Formula; Space group; System; Method; Remark; Result
the reactant complex of the gas-phase reaction Hf(CH3O)(MeCp)2(CH3) + HOSiH2OSiH2OH → Hf(OSiH2OSiH2OH)(CH3O)(MeCp)2 + CH4; -; "singlet; second reactant: a molecular model of a pair of neighbouring silanols; surface modeled: silica"; ωB97X-D3(BJ); -; "entropy at 298 K and 1 bar relative to the separated reactants -215.8 J/(mol K); total Hirshfeld charge on the first reactant's atoms 0.18 e"
wurtzite Al0.75Sc0.25N with 25% Ga on the cation sublattice; -; 0 GPa, Al24Sc12Ga12N48 quasirandom supercell, single configuration; DFT-HSE06; -; longitudinal sound speed along c at open circuit 8.57 km/s
α-cristobalite SiO2(101) terminated by 4.9 non-geminal single silanol groups per nm²; -; "reaction O-InMe2* + H2O + H2O → O-InMe(OH)* + CH4 + H2O (co-reactant's ligand exchange; following O-H* + InMe3 → O-InMe2* + CH4; the grafted In is bonded to one O and one OH of the surface), surface cell area 1.63 nm²"; HSE06-D3(BJ)//r2SCAN+rVV10; r2SCAN+rVV10 missed its lab check on barriers; "activation barrier (from the adsorbed state) 1.22 eV; transition-state energy (relative to the separated reactants) -0.08 eV; reverse barrier (from the adsorbed products) 1.83 eV; overall barrier (largest rise from any state to a later one, desorption included) 1.22 eV"
an O vacancy with added 2 F near the interface of amorphous Al2O3 on amorphous SiO2; -; 1.2 Å into the amorphous Al2O3 from interface 1; DFT-r2SCAN; "one site in one model; a nearby site is lower; a lower state of another sort isn't counted; includes a wider rearrangement of the stack; a lower structure may be missing; not checked against measurements"; "binding energy (positive if bound) relative to 2 separate atoms of interstitial F 5.1 Å into the amorphous Al2O3 (Fermi level at the VBM of amorphous Al2O3) 2.37 eV; binding energy (positive if bound) relative to 2 separate atoms of interstitial F 5.1 Å into the amorphous Al2O3 (Fermi level at mid-gap of amorphous Al2O3) 3.00 eV"
(0001) facet of LaF3; -; reaction La* + PMe3(g) → La(PMe3)* at a top La atom (originally bonded to 9 F), surface unit cell of 1.33 nm²; r2SCAN+rVV10; not checked against measurements; reaction energy of the ligand's uptake -0.93 eV
Cl2/monoclinic HfO2(-111) adsorption system, bare surface; -; coverage 0.76 per nm², reacted: split into Cl (on O) and Cl (on Hf), 1 Cl-Cl bond opened; ωB97M-V//r2SCAN+rVV10; "not checked against measurements; other products may be lower"; reactive adsorption energy from the gas (negative if exothermic) -1.60 eV
polar orthorhombic (Pca21) Hf0.5Zr0.5O2 with Y on 3.12% of the cation sites and Ta on 3.12% of the cation sites; -; stress-free, one quasi-random Hf15Zr15YTaO64 cell; DFT-PBEsol; not checked against measurements; "lattice constant a 5.246 Å; lattice constant b 5.039 Å; lattice constant c 5.062 Å"
amorphous indium gallium zinc oxide with an atomic ratio of In:Ga:Zn = 1:3:2; -; "O atom (bonded to 1 In, 1 Ga and 1 Zn; 3.56 Å from the defect) at an O vacancy holding one H (charge +1; as H on metal; the missing O was bonded to 2 Ga and 1 Zn; nearest metals Ga at 2.0 Å, Ga at 2.0 Å, Zn at 2.9 Å, Ga at 3.2 Å and Ga at 3.3 Å)"; DFT-r2SCAN; "not checked against measurements; a learned potential made the glass; without the cell's charged background, about 0.2 eV higher per unit of positive charge; with the core hole its sign may differ"; "initial-state O 1s binding-energy shift (relative to its element's mean in the defect-free film) -0.75 eV; initial-state O 1s binding-energy shift (relative to the same atom without the defect) 0.07 eV"
SF6 adsorbed on bare bixbyite In2O3(111); -; coverage 0.56 per nm², intact; ωB97M-V//r2SCAN+rVV10; not checked against measurements; adsorption energy (negative if bound) -0.42 eV
corundum (Al2O3); -; substitutional S on the O site (S(O)); DFT-r2SCAN; -; "unpaired electrons (charge +4) 0.0; unpaired electrons (charge +2) 0.0; unpaired electrons (charge +1) 1; unpaired electrons (charge 0) 0.0; local moment on the S atom (charge +1, in its PAW sphere) 0.44 μB"
diamond cubic Si; -; substitutional Be atom (Be(Si)), Td configuration in charge state -2; HSE06 at r2SCAN's lattice; -; mean distance from Be to 4 Si neighbours (for the defect's Be, 64-site cell, one k-point) 2.211 Å
amorphous phase of InGaZnO4 (270 K/ps quench); -; "O atom (bonded to 1 In, 1 Ga and 2 Zn; 3.76 Å from the defect) at an O vacancy holding one H (charge +1; as H on metal; the missing O was bonded to 2 In and 1 Ga; nearest metals Ga at 1.9 Å, In at 2.1 Å, In at 2.5 Å, Ga at 3.5 Å and In at 3.5 Å)"; LAK on r2SCAN geometries; "such values missed their lab check; a learned potential made the glass"; quadrupole coupling C_Q of ¹⁷O -2.11 MHz
4H-SiC(0001) passivated with one OH group per surface silicon; -; "band of the Si-O stretch of OH bonded to Si (mixed with the motion of the slab's own bonds; 2 modes per cell) at the reacting site before the step O-H* + SiMe3(NMe2) → O-SiMe3* + HNMe2, 1.0 nm² supercell"; DFT-PBEsol; "not checked against measurements; an idealized termination; rough, from few k-points"; infrared intensity (per cell, summed over both in-plane directions) 42 km/mol
NaPt3O4; Pm-3n; r2SCAN structure; HSE06 + Boltzmann transport with a constant relaxation time; the same calculation in r2SCAN missed its lab check on Hall coefficients for a constant mean free path; ordinary weak-field Hall coefficient at 295 K (negative if electron-like) 1.09 ×10⁻¹⁰ m³/C
HfSiO4; I41/amd, no. 141; substitutional B on the Si site (B(Si)), charge -1, D2d symmetry, local vibrational mode: the 2nd highest of 3, 2-fold degenerate, in a phonon gap; HSE06 at r2SCAN's lattice; its lab check passed, but had no case like this; harmonic wavenumber 806 cm-1
unsupported (101) nanosheet comprising 8 cationic layers of orthorhombic Pca21-ZrO2; -; c-axis polarization, 1 H2O added to each side of the slab, in-plane cell area 37 Å²; PBEsol on r2SCAN+rVV10 geometries; "the same calculation in r2SCAN+rVV10 missed its lab check; includes the effect of the field from its faces' net charge; it may have no barrier to the lower form; only metastable"; energy change from the bare film (per H2O taken up, negative if favorable) -1.801 eV